First-principles data

Task: estimate the r2SCAN result for 1.5×10²¹ cm⁻³ Al-doped Si₃Ge (P-4m2 host, Ge-site dopant fraction 12.5%) (ordered alloy, periodic array of neutral dopants, at the undoped r2SCAN lattice) (remark: not checked against measurements).
Answer: mean linear lattice strain if the cell were freed 0.158 %, lattice strain along c if the cell were freed 0.251 %, lattice strain perpendicular to c if the cell were freed 0.112 %, linear lattice strain per dopant density 1.05 Å³ and theoretical change in the band gap from the dopants' lattice strain alone 0.004 eV